DFT results

compound, symmetry, system, method, specific surface energy [J/m2]
BaY2Au3Ge3, P3m1, (0001) surface, DFT-PBE, 0.71
CsGe4Pt4 (100) surface, "I4/m, #87", -, DFT-PBE, 0.53
CsCl-type LaS (211) surface, -, -, DFT-r2SCAN, 0.85
BPt3Th (112) surface, "P4mm, #99", -, r²SCAN+rVV10, 1.78